Calculated properties

vdW-DF2 run on LaIrGe (lanthanum iridium germanide) [P213], (001) face, slab thickness = 12.9 Å finished: density of states N(E) averaged over approximately E_F ± 0.2 eV = 0.557 states/eV per atom
PBEsol run on Hf-Zr-Ru compound HfZr5Ru4 [P4/mmm] finished: density of states N(E) averaged over approximately E_F ± 0.2 eV = 0.530 states/eV per atom